DFT results

WNb$_3$C$_4$ (space group Fmm2, orthorhombic) by BEEF-vdW (remark: doubtful: it includes the strain energy of another functional's geometry) -> formation energy referenced to the P-6m2 phases of WC and NbC 8.253 meV atom⁻¹